Computed values

Compound, Space group, Case, Method, Remark, Formation enthalpy [eV]
trigonal ordered PtS0.2Se1.8, P3m1, "neutral selenium vacancy (VSe) (site 9 of 9), 60-atom supercell, referenced to the pure elements", rVV10, -, 1.74
PdF5, C2/c, "neutral F interstitial, 36-atom cell, Pd-rich", LDA, doubtful: it includes the strain energy of another functional's geometry, 1.39
PdGeS, Pca21, "neutral Ge vacancy, 24-atom cell, from the pure elements", MACE-MPA-0 (machine-learned potential), -, 2.04
rhombohedral Ca4Pt3, R-3m, "neutral calcium vacancy (VCa) (5-fold site), 28-atom supercell, Pt-rich conditions", N12, doubtful: it includes the strain energy of another functional's geometry, 0.88
Sr2ZnGa4Ge3, P-4m2, "neutral Zn-on-Ge antisite (5-fold site), 30-atom cell, from the pure elements", GGA-PBEsol, doubtful, 0.04
orthorhombic BaAgSi, Immm, "neutral silicon on the silver site (SiAg), 24-atom supercell, referenced to the pure elements", LDA, doubtful: it includes the strain energy of another functional's geometry, -0.36
rhombohedral Sc6NbO12, R-3, "neutral native oxygen interstitial (O_{i}), 38-atom supercell, referenced to the pure elements", TM, doubtful: it includes the strain energy of another functional's geometry, 0.74
tetragonal ZrCoCu2, I4/mmm, "neutral interstitial boron atom (B_{i}), 36-atom supercell, referenced to the pure elements", PET-OMat-S (machine-learned potential), -, 0.63